With PBEsol ΔSCF on r2SCAN+rVV10 geometries, we obtain for a C atom (in C9H17N2O3Ti; bonded to H and 2 C; C-C 1.34 to 1.47 Å) of the adsorbed product of the step O-Ti(C5H5)(NMe2)2* + O3 → O-Ti(NMe2)2(C5H5O3)* (earlier: TiCp(NMe2)3 binds at O-H and loses NMe2 as HNMe2) on SiO2(101) (α-cristobalite, single SiOH: 4.9 nm⁻²) (coverage 0.61 × 10¹⁴ cm⁻²) (remark: its lab check passed, but had no case like this; the product may have lower forms) a core-level C 1s binding energy (from the vacuum level of the adsorbate-free surface, calibrated to one measured line) of 290.40 eV.